First-principles data

With GGA-PBEsol, we obtain for N substituting for O (site 4 of 4) in KLaTi2O6 in Pmm2 (1 in 24) an energy of substitution of 5.2 eV.